non-crystalline Al2O3 carrying 7.2 OH per nm² of surface, intact adsorbed Hf(NEtMe)4, surface coverage 0.45 nm⁻² | r2SCAN on r2SCAN+rVV10 geometries (remark: one small patch, and a learned potential made the glass; the surface is metastable, as it has a lower form; at best metastable, as a reacted form is lower) | shift of the vacuum level by the adsorbate (relative to the adsorbate-free surface) -0.44 eV
Ru in P63/mmc, Ta-C pair (Ta on Ru's site and interstitial C), 96-site supercell | r²SCAN (remark: not checked against measurements; only an order of magnitude, with no vibrational entropy) | log10 of the equilibrium pairing constant (the pairs' concentration over the product of the lone atoms', all per host atom, in dilute solution at 100 °C) 4.1 | log10 of the equilibrium pairing constant (the pairs' concentration over the product of the lone atoms', all per host atom, in dilute solution at 400 °C) 2.6